Simulation summary

compound  symmetry  functional  result
tetragonal Y₂CoPt₃Ge₄  P4̄m2  r²SCAN  N_4d(EF) of Y in states/(eV·Y atom) 0.63; N_3d(EF) of Co in states/(eV·Co atom) 0.65; N_5d(EF) of Pt in states/(eV·Pt atom) 0.24; N_4s(EF) of Ge in states/(eV·Ge atom) 0.071; N_4p(EF) of Ge in states/(eV·Ge atom) 0.29
tetragonal ZrTiRh₂  P4/mmm  r²SCAN  N_4d(EF) of Zr in states/(eV·Zr atom) 1.42; N_3d(EF) of Ti in states/(eV·Ti atom) 0.84; N_4d(EF) of Rh in states/(eV·Rh atom) 0.44